First-principles data

r2SCAN+rVV10 gives a T-phase (P42/nmc) HfO2 (112) film with 8 layers of metal ions and vacuum on both sides (1 adsorbed NH3 per face per 36 Å² surface unit cell, indices based on a 3.6 × 3.6 × 5.2 Å unit cell) (remark: not checked against measurements; it may have no barrier to the lower form; sensitive to the arrangement of H; only metastable) an interplanar spacing of cation planes 1 and 2, indexed from the surface with the higher vacuum energy level of 1.632 angstrom, an interplanar spacing of cation planes 2 and 3, indexed from the surface with the higher vacuum energy level of 1.884 angstrom, an interplanar spacing of cation planes 3 and 4, indexed from the surface with the higher vacuum energy level of 1.795 angstrom, an interplanar spacing of cation planes 4 and 5, indexed from the surface with the higher vacuum energy level of 1.819 angstrom, an interplanar spacing of cation planes 5 and 6, indexed from the surface with the higher vacuum energy level of 1.802 angstrom and an interplanar spacing of cation planes 6 and 7, indexed from the surface with the higher vacuum energy level of 1.891 angstrom. r2SCAN+rVV10 predicts that an isolated TiO2(110) slab of 4 cation planes built from the α-PbO2-like Pbcn phase (3 adsorbed H2O per face per 35 Å² surface unit cell, indices based on a 4.5 × 5.5 × 4.9 Å unit cell) (remark: not checked against measurements; some molecules are loosely bound and turn easily; sensitive to the arrangement of H) has an interplanar spacing of cation planes 1 and 2, indexed from the surface with the higher vacuum energy level of 3.497 angstrom, an interplanar spacing of cation planes 2 and 3, indexed from the surface with the higher vacuum energy level of 3.500 angstrom and an interplanar spacing of cation planes 3 and 4, indexed from the surface with the higher vacuum energy level of 3.501 angstrom. r2SCAN+rVV10 predicts that a substrate-free Hf0.5Zr0.5O2 film 5 cation layers thick, cut parallel to the (211) plane of the antipolar Pbca crystal (clean film at a biaxial strain of +1.5%, Hf planes alternating with Zr planes, indexed to a 10.0 × 5.2 × 5.1 Å bulk cell) (remark: not checked against measurements; it may have no barrier to the lower form; only metastable) has an interplanar spacing of cation planes 1 and 2, indexed from the surface with the higher vacuum energy level of 2.916 angstrom, an interplanar spacing of cation planes 2 and 3, indexed from the surface with the higher vacuum energy level of 2.912 angstrom, an interplanar spacing of cation planes 3 and 4, indexed from the surface with the higher vacuum energy level of 2.912 angstrom and an interplanar spacing of cation planes 4 and 5, indexed from the surface with the higher vacuum energy level of 2.917 angstrom. r2SCAN+rVV10 predicts that a free-standing (100) film of 6 cation layers cut from θ (C2/m) Al2O3 (indexed on a 11.8 × 2.9 × 5.6 Å cell, 2×1 cell, with 1 × (O replaced by 2 Cl) on each face per 33 Å² cell) (remark: not checked against measurements) has a distance between cation planes 1 and 2, counting inward from the surface (average of top and bottom faces) of 2.901 angstrom, a distance between cation planes 2 and 3, counting inward from the surface (average of top and bottom faces) of 2.866 angstrom and a distance between cation planes 3 and 4, counting inward from the surface (average of top and bottom faces) of 2.841 angstrom.